First-principles data

crystal & symmetry & method & result & measured \\
\hline
CuSn$_2$SbTe$_3$Se & R3m & DFT-r2SCAN & density 6.32 g/cm³; cohesive energy 2.98 eV/atom & - \\
RbOs$_2$O$_6$ beta-pyrochlore & - & DFT-PBEsol & density 7.23 g/cm³; states at Fermi level 0.29 per eV per atom & - \\
MgBe2Ti4N6 & R3m & DFT-r2SCAN & density 4.60 g/cm³; energy above competing phases 45 meV/atom; cohesive energy 5.98 eV/atom; states at Fermi level 0.26 per eV per atom & - \\
MgAuZn & P4/nmm & DFT-r2SCAN & density 8.96 g/cm³; energy above competing phases 38 meV/atom; cohesive energy 2.57 eV/atom; states at Fermi level 0.33 per eV per atom & - \\
MgZn4Se5 & P3m1 & DFT-r2SCAN & density 4.82 g/cm³; energy above competing phases 14 meV/atom; cohesive energy 2.99 eV/atom & - \\
ScTiV2 & Fm-3m & DFT-PBEsol & density 4.83 g/cm³; states at Fermi level 0.72 per eV per atom & - \\
LiAgS & R$\bar{3}$m & r2SCAN+D4 & density 4.70 g/cm³; energy above competing phases 32 meV/atom & - \\
VOF3 & P-421m & DFT-r2SCAN & density 3.12 g/cm³; energy above competing phases 10 meV/atom; cohesive energy 4.89 eV/atom & VOF3 (phase not stated): density 2.46 g/cm³ (292 K) \\
Al$_4$SiS$_8$ & I$\bar{4}$m2 & DFT-r2SCAN & density 2.16 g/cm³; cohesive energy 4.30 eV/atom & - \\
Sc$_2$In$_2$Te$_3$Se & R$\bar{3}$m & DFT-r2SCAN & density 5.46 g/cm³; energy above competing phases 67 meV/atom; cohesive energy 3.84 eV/atom; states at Fermi level 0.05 per eV per atom & - \\
CaZn3BiSb2Te & P-3m1 & DFT-r2SCAN & density 5.90 g/cm³; energy above competing phases 60 meV/atom; cohesive energy 2.47 eV/atom & - \\
Sr$_2$LaCu$_2$Si$_2$S & R$\bar{3}$m & DFT-r2SCAN & density 4.70 g/cm³; energy above competing phases 15 meV/atom; cohesive energy 4.46 eV/atom; states at Fermi level 0.22 per eV per atom & - \\
manganese metasilicate clinopyroxene & - & r2SCAN+U & density 3.78 g/cm³; energy above competing phases -1 meV/atom & density 3.819 g/cm³ (primitive clinopyroxene) \\
Hg$_2$Mo$_2$O$_7$ & P$\bar{1}$ & DFT-PBEsol & density 5.86 g/cm³; energy above competing phases 37 meV/atom & - \\
Ca$_4$Pb$_2$Bi & I$\bar{4}$2d & DFT-PBEsol & density 5.93 g/cm³; energy above competing phases 112 meV/atom; states at Fermi level 0.91 per eV per atom & - \\
BeAlAsSe & R3m & r2SCAN+rVV10 & density 3.91 g/cm³; energy above competing phases 75 meV/atom; cohesive energy 4.05 eV/atom & - \\